Within HSE06, BeZn3Se3Te (space group R3m) is found to have a volume per atom of 23.1 Å^3/atom.
Within r2SCAN, Mg3SSeTe (space group Cm) is found to have a conduction-band effective mass of 0.23 m_e.
Within LDA, HfIr2Ga (space group I4/mmm) (-2.4% biaxial strain in the (001) plane) is found to have a mean density of states in a window of roughly ±0.2 eV centred on EF of 0.310 states/eV per atom, a ⟨vF⟩ of 7.616 10⁵ m/s, an energy relative to the unstrained structure of 18.28 meV per atom and a direction-averaged in-plane stress σip (positive for tension) of -7.659 GPa.
Within HSE06+D3(BJ), Hf3S4Se2 (space group P3m1) is found to have a lowest optical-branch frequency at the BZ center (negative for an imaginary mode) of 23.73 cm-1.
Sr6Cu2AuBi3 (space group Immm) was studied in r2SCAN, where its calculated minimum direct energy gap equals 0.502 eV.
BaZrAs2O8 (space group P-3m1) was studied in PBEsol, where its volume per atom equals 16.2 Å^3/atom.
Ti2Rh4SiGe (space group Cmmm) was studied in r2SCAN, where its volume per atom equals 13.8 Å^3/atom.
Within PBEsol+D3(BJ)-ATM, CsAgMgTe2 (space group I-4m2) (+3% uniaxial strain along [100]) is found to have a lowest optical-branch frequency at the BZ center (negative for an imaginary mode) of 48.51 cm-1, a relative permittivity εr (electronic contribution, averaged over directions) of 6.636 and a directionally averaged long-wavelength refractive index of 2.576.
Within HSE06, TaPt6Si4 (space group P-6m2) is found to have a calculated Eg of 0.00 eV.
Within r2SCAN, TiPdGe (space group F-43m) (+0.75% biaxial strain in the (110) plane) is found to have an energy relative to the unstrained structure of 1.391 meV per atom and a direction-averaged in-plane stress σip (positive for tension) of 1.821 GPa.
Within vdW-DF3-opt2, Au2HgSnS3Te (space group Cm) (remark: doubtful: it includes the strain energy of another functional's geometry) is found to have a heat of formation of -0.12 eV/atom.
Within MACE-MPA-0+D3(BJ) (machine-learned potential), Ca2Al2Se5 (space group P-3m1) (+1.5% biaxial strain in the (0001) plane) is found to have a lowest optical-branch frequency at the BZ center (negative for an imaginary mode) of 33.07 cm-1.